Calculated properties

Task: estimate the DFT (r2SCAN) result for a boron-on-fluorine substitution in rhombohedral AlF3 (remark: this charge state isn't settled).
Answer: B–F nearest-neighbour bond length for charge 0 1.58 Å, B off-site displacement, q = 0 0.73 Å, B–Al nearest-neighbour bond length for charge -2 2.12 Å, B off-site displacement, q = -2 1.06 Å, B–Al nearest-neighbour bond length for charge -3 2.06 Å and B off-site displacement, q = -3 1.04 Å